DFT results

TaWS2Se2 (P-6m2), neutral Se interstitial, 24-atom cell, from the pure elements; MACE-MPA-0 (machine-learned potential) (remark: doubtful: it includes the strain energy of another functional's geometry); formation energy: 3.4 eV
WNb3S7Se (P3m1), neutral V_S (site 6 of 7), 36-atom supercell, referenced to the pure elements; PBE+D3(BJ); formation energy: 3.9 eV
Ta2NbN3 (P-6), neutral Ta vacancy (6-fold site), 36-atom cell, from the pure elements; DFT (PBEsol); formation energy: 4.4 eV
w-BN (P63mc), neutral H interstitial, 36-atom cell, B-rich; DFT (PBE) (remark: doubtful: it includes the strain energy of another functional's geometry); formation energy: 5.4 eV
CaCu5 (P6/mmm), neutral Ca vacancy, 36-atom cell, Ca-rich; DFT (PBEsol); formation energy: 2.7 eV
AlSb (F-43m), neutral Sb-on-Al antisite, 54-atom cell, Sb-rich; PBE+D4 (remark: doubtful: it includes the strain energy of another functional's geometry); formation energy: 1.5 eV
Sc2InN3 (P-3m1), neutral In_Sc (site 3 of 3), 48-atom supercell, referenced to the pure elements; r2SCAN meta-GGA; formation energy: 4.6 eV
TiTaN2 (P-3m1), neutral Ti_Ta, 36-atom supercell, referenced to the pure elements; MACE-MPA-0 (machine-learned potential); formation energy: -1.1 eV
Al4PAs3 (Amm2), neutral Al_i, 64-atom supercell, referenced to the pure elements; MACE-MPA-0 (machine-learned potential); formation energy: 1.6 eV
GeSi2O6 (C2), neutral Ge vacancy, 36-atom cell, from the pure elements; DFT-LDA (remark: doubtful: it includes the strain energy of another functional's geometry); formation energy: 13.1 eV
TaNbC (P3m1), neutral Ta_i, 27-atom supercell, referenced to the pure elements; SCAN (remark: doubtful: it includes the strain energy of another functional's geometry); formation energy: 8.0 eV
rock-salt CaTe (Fm-3m), neutral V_Ca, 32-atom host supercell, Te-rich regime; DFT (PBE); formation energy: 1.9 eV
Mo2S3Se (P3m1), neutral F_i, 24-atom supercell, referenced to the pure elements; PBE+D3(BJ); formation energy: -0.4 eV
WSnS2Se2 (P3m1), neutral V_Se (next to 3 W), 24-atom supercell, referenced to the pure elements; revPBE (remark: doubtful: it includes the strain energy of another functional's geometry); formation energy: 3.2 eV
Pb2ScTaO6 (Amm2), neutral Ta_Pb, 30-atom supercell, referenced to the pure elements; BLYP (remark: doubtful: it includes the strain energy of another functional's geometry); formation energy: 0.8 eV
Ge2SiN4 (Pm), neutral Ge vacancy (site 4 of 4), 28-atom cell, from the pure elements; r2SCAN+D3(BJ) (remark: doubtful: it includes the strain energy of another functional's geometry); formation energy: 9.3 eV